Computed values

Compound & Space group & Functional & Valence band edge splitting ΔE$_v$ between spin channels [eV] & Onset of opposite-spin states above the bottom of the conduction band [eV] \\
\hline
RbLi2CeBr6 & R-3 & r2SCAN+U & 1.46 & 0.85 \\
rhombohedral LiNpSeS & R3m & r²SCAN & 1.91 & 0.61 \\
monoclinic RbCa$_2$NpBr$_8$ & P2/m & r2SCAN+U & 0.95 & 0.80 \\
rhombohedral CmCoH$_6$ & R$\bar{3}$m & r²SCAN & 0.81 & 0.40 \\
rhombohedral Ba$_3$GdInS$_6$ & R$\bar{3}$c & r2SCAN+rVV10 & 0.01 & 0.05 \\
tetragonal RaZnAm$_2$O$_5$ & I4/mcm & r²SCAN & 1.90 & 2.26 \\
tetragonal RbEuSb & P4/nmm & r2SCAN+rVV10 & 1.08 & 0.41 \\
tetragonal K$_3$CmF$_8$ & I4/mmm & r²SCAN & 0.34 & 2.52 \\